Computed values

DFT (r2SCAN) run on Fe₂Mn in Immm finished: partial DOS of Mn 3d states at E_F per eV and Mn atom = 0.51, partial DOS of Fe 3d states at E_F per eV and Fe atom = 0.58
DFT (r2SCAN) run on SrPdSn3 in I4mm finished: NN Pd–Sn separation = 2.61 Å, NN Sr–Sn separation = 3.55 Å